{"formula": "MnP-type PdGe", "sg": "Pnma", "case": "(001) surface, 12.4 Å film", "xc": "DFT-PBEsol", "electron work function [eV]": 4.55}
{"formula": "TiNi2AuZn2", "sg": "P4mm", "case": "(110) surface, 4.2 Å film", "xc": "r2SCAN+rVV10", "electron work function [eV]": 4.45}
{"formula": "ordered TiS1.5Se0.5", "sg": "Cm, No. 8", "xc": "DFT (r2SCAN)", "remark": "doubtful", "electronic density of states near the Fermi level (within about 0.2 eV) [states/eV per atom]": 0.180}
{"formula": "In6Te3Se2S", "sg": "P3m1", "xc": "PET-OMat-S+D3(BJ) (machine-learned potential)", "formation energy from the elements [eV per atom]": -0.38}
{"formula": "w-InN", "case": "neutral In vacancy defect, simulation box of 36 atoms", "xc": "DFT-PBEsol", "cell spin magnetic moment [μB]": 2.923, "maximum local spin moment [μB]": 0.450}
{"formula": "ordered W0.5Mo0.5N", "sg": "Cm, No. 8", "case": "neutral antisite W on the Mo sublattice (site 2 of 2), simulation box of 24 atoms", "xc": "DFT-PBE", "electronic density of states near the Fermi level (within about 0.4 eV) [states/eV per atom]": 0.522}
{"formula": "CdSe", "sg": "Fm-3m", "case": "neutral Cd vacancy, 32-atom cell", "xc": "DFT-PBE", "remark": "doubtful", "electronic density of states near the Fermi level (within about 0.4 eV) [states/eV per atom]": 0.346}
{"formula": "Ba2CaHfZr2O9", "sg": "Amm2", "xc": "DFT-PBEsol", "remark": "doubtful", "reciprocal of the direction-averaged inverse hole effective mass [mₑ]": 1.287}
{"formula": "MoZr3Hf2N6", "sg": "Pm, No. 6", "case": "neutral antisite Hf on the Zr sublattice (site 3 of 3), simulation box of 24 atoms", "xc": "DFT (r2SCAN)", "electronic density of states near the Fermi level (within about 0.4 eV) [states/eV per atom]": 0.362}
{"formula": "ordered Sn0.5Si0.5C", "sg": "P63mc, No. 186", "xc": "MACE-MPA-0 (machine-learned potential)", "formation energy from the elements [eV per atom]": 0.37}
{"formula": "Li2TaNbO6", "sg": "R3", "xc": "DFT-PBE", "ΔH_mix relative to LiNbO3 (R3c) and LiTaO3 (R3c) [meV/atom]": 2.256}
{"formula": "ordered Ga0.75Al0.25As", "sg": "Pm, No. 6", "xc": "DFT-PBE", "length of lattice vector a [Å]": 6.685, "unit cell dimension b [Å]": 4.066, "lattice parameter c [Å]": 7.028, "conventional-cell β [°]": 90.02}